[the study of doping limits (r2SCAN, against HSE06's band edges)] magnesium cadmium telluride (Mg2CdTe3) (Cc): n-type doping limit below the conduction-band bottom = 0.09 eV, p-type doping limit above the valence-band top = 0.16 eV, higher doping limit = 0.16 eV
[the study of doping limits (r2SCAN, against HSE06's band edges)] SnSi4Te4Se (R3m): n-type doping limit below the conduction-band bottom = 0.94 eV, p-type doping limit above the valence-band top = -0.33 eV
[the study of doping limits (r2SCAN, against HSE06's band edges)] indium tin oxide (In2SnO5) (Cmcm): n-type doping limit below the conduction-band bottom = -0.91 eV, p-type doping limit above the valence-band top = 2.10 eV
[the study of doping limits (r2SCAN, against HSE06's band edges)] BeCdSn2P4 (I-4): n-type doping limit below the conduction-band bottom = 0.146 eV, p-type doping limit above the valence-band top = 0.22 eV
[the study of doping limits (r2SCAN, against HSE06's band edges)] thulium copper antimonide (Tm3Cu3Sb4) (I-43d): n-type doping limit below the conduction-band bottom = -0.02 eV, p-type doping limit above the valence-band top = -0.63 eV
[the study of doping limits (r2SCAN+rVV10, against HSE06's band edges)] Zn3Te2S (Cc): n-type doping limit below the conduction-band bottom = 0.353 eV, p-type doping limit above the valence-band top = -0.51 eV
[the study of doping limits (r2SCAN, against HSE06's band edges)] barium copper sulfide (BaCu2S2) (Pnma): n-type doping limit below the conduction-band bottom = 1.59 eV, p-type doping limit above the valence-band top = -0.56 eV
[the study of doping limits (r2SCAN+rVV10, against HSE06's band edges)] cadmium indium tin arsenide (CdIn2SnAs4) (I-42m): n-type doping limit below the conduction-band bottom = -0.55 eV, p-type doping limit above the valence-band top = 0.18 eV
[the study of doping limits (r2SCAN+rVV10, against HSE06's band edges)] GeSb2Se4 (R-3m): n-type doping limit below the conduction-band bottom = 0.41 eV, p-type doping limit above the valence-band top = 0.01 eV
[the study of doping limits (r2SCAN, against HSE06's band edges)] BaWN3 (P21/c): n-type doping limit below the conduction-band bottom = 0.36 eV, p-type doping limit above the valence-band top = 0.49 eV, higher doping limit = 0.49 eV
[the study of doping limits (r2SCAN+rVV10, against HSE06's band edges)] β-tellurium dioxide: n-type doping limit below the conduction-band bottom = 0.25 eV
[the study of doping limits (r2SCAN, against HSE06's band edges)] CdAsP (I212121): n-type doping limit below the conduction-band bottom = -0.38 eV, p-type doping limit above the valence-band top = 0.01 eV, lower doping limit = -0.38 eV